According to DFT (r2SCAN), CsSr2Ni2Ir4Ge2Si2As2 (I4/mmm) has a ΔHf of -0.68 eV per atom.
At the DD-RSH-CAM level, B6O3N4 (P-62m) shows a calculated VBM–CBM gap of 7.73 eV.
According to DFT (r2SCAN), Sr3SnO (P63/mmc) has a calculated VBM–CBM gap of 1.07 eV.
According to DFT (r2SCAN), CaSmHf3N5 (P63mc) (remark: 4f moments left out) has a magnetic moment of 0.00 Bohr magnetons per atom.
At the DFT (r2SCAN) level, KZr3N4 (R-3m) shows a compression modulus of 156 GPa.
At the hybrid DFT (HSE06) level, MgAlSnN3 (Cc) shows a magnetic moment of 0.00 Bohr magnetons per atom.
At the PBE0 level, Na7Be8GaCmO4(AsO4)7 (C2) shows a calculated VBM–CBM gap of 5.96 eV.
According to DFT (r2SCAN), Ni13Ir3 (Amm2) has a magnetic moment of 0.76 Bohr magnetons per atom.